Calculated properties

Formula; Symmetry; Theory; Result
hexagonal GaSc₃; P6₃/mmc; DFT (r2SCAN); "surface energy of the most stable facet and termination 1.24 J m⁻²; work function Φ for the most stable facet and termination 3.49 eV"
triclinic Fe₈VO₃₂P₇; P1; r²SCAN+U; "rigidity modulus 12 GPa; modulus of elasticity in tension 21 GPa"
cubic NiSc; Pm3̄m; DFT (r2SCAN); "weighted surface energy of the Wulff shape 1.491 J m⁻²; degree of flatness of the equilibrium particle shape 1; elongation of the Wulff polyhedron 1; sphericity of the equilibrium crystal shape 0.94; formation energy of a 5-nanometer particle -0.280 eV/atom"
tetragonal Y₄GeS₃; I4/mmm; r²SCAN+rVV10; total magnetic moment per atom 0.00 μB per atom